Simulation summary

r2SCAN+rVV10 run on ordered AgI1.5Br0.5 (P-1), (-111) slab (remark: may be polar) finished: surface energy = 0.29 J/m²
r2SCAN+rVV10 run on BiYTe3 (R3m), (11-20) slab finished: surface energy = 0.70 J/m²
r2SCAN run on Ti8O13 (C2/m), (205) slab finished: surface energy = 0.93 J/m²
r2SCAN+rVV10 run on Bi2Ba5O2 (P4/mmm), (210) slab finished: surface energy = 0.61 J/m²
r2SCAN+rVV10 run on Ba3V2O8 (barium orthovanadate) (R-3m), (01-15) slab finished: surface energy = 0.80 J/m²
r2SCAN run on Bi2(TeO4)(TeO3)2 (C2/c), (31-1) surface (remark: perhaps lowered by a distortion) finished: surface energy = 0.32 J/m²
r2SCAN run on RuZnLaBaO6 (P1), (11-1) slab finished: surface energy = 1.14 J/m²
PBEsol run on AlZnGdGe2 (P3m1), (0001) slab finished: surface energy = 0.93 J/m²
PBEsol run on A15 IrTi3, (100) slab finished: surface energy = 2.34 J/m²
r2SCAN run on YScO3 (Pnma), (121) surface finished: surface energy = 1.35 J/m²
r2SCAN+rVV10 run on L21 AlNbCo2, (111) slab finished: surface energy = 3.27 J/m²
r2SCAN run on HfMn6Sn6 (P6/mmm), (20-21) surface finished: surface energy = 1.00 J/m²
r2SCAN run on MnCu4Se4 (I-42m), (111) slab finished: surface energy = 0.45 J/m²
r2SCAN run on NdNb2O6F (Imma), (110) surface finished: surface energy = 0.78 J/m²
r2SCAN run on La2MgTiO6 (P21/c), (111) surface (remark: perhaps lowered by a distortion) finished: surface energy = 1.21 J/m²
r2SCAN run on Zr2Zn (I4/mmm), (211) surface finished: surface energy = 1.88 J/m²
PBEsol run on LaVGe3 (P63/mmc), (10-10) surface finished: surface energy = 1.20 J/m²
r2SCAN run on La3SiN (Pnma), (010) slab finished: surface energy = 0.79 J/m²
r2SCAN run on ordered Cd0.25Zn0.75S (P-43m), (310) slab finished: surface energy = 0.72 J/m²
r2SCAN run on ZrHfSb (Pnma), (102) slab finished: surface energy = 1.60 J/m²
r2SCAN run on GaNi4La (P-6m2), (21-32) slab, NM calculation finished: surface energy = 1.65 J/m²
r2SCAN run on Ni16Mg6As7 (Fm-3m), (331) slab, NM calculation finished: surface energy = 1.32 J/m²
r2SCAN run on chalcopyrite copper aluminum diselenide (I-42d), (102) slab finished: surface energy = 0.53 J/m²
r2SCAN run on RuLa2 (Pnma), (011) slab finished: surface energy = 0.80 J/m²